Simulation summary

MACE-MPA-0 (machine-learned potential) predicts that trigonal copper cadmium tin oxide (Cu2CdSnO4) (P-3m1) (-0.5% (10-10) biaxial strain) has an energy relative to the unstrained structure of 0.447 meV/atom and an average in-plane stress (tensile positive) of -0.959 GPa. DFT-PBE gives monoclinic SiO2 (C2/c) (-0.75% (001) biaxial strain) an energy relative to the unstrained structure of 0.553 meV/atom and an average in-plane stress (tensile positive) of -0.505 GPa. PET-OMAD-S (machine-learned potential) gives W7Mo (P-4m2) (-0.8% uniaxial strain along [001]) an energy relative to the unstrained structure of 1.364 meV/atom and a uniaxial stress (tension positive) of -3.513 GPa. DFT-PBE predicts that Fe2Pt3Ni3 (Cmmm) (+3% uniaxial strain along [010]) has a net spin moment of 1.2 Bohr magnetons per atom. DFT-PBEsol gives TiNi2Cu (Fm-3m) a volume per atom of 12 Å^3/atom. vdW-DF-cx gives TiO2-B (uniaxial strain ∥ [010]: -1.5%) a calculated electronic band gap of 2.9 eV. As measured, TiO2 (TiO2 (B), C2/m) has a band gap of 3.0 eV (n-type). HSE06@PBE predicts that tetragonal PbGeO2 (P4/nmm) has a calculated electronic band gap of 1.9 eV. DFT-r2SCAN predicts that tetragonal hafnium molybdenum oxide (HfMoO5) (I4mm) (remark: doubtful: it includes the strain energy of another functional's geometry) has an enthalpy of formation of -2.7 eV/atom.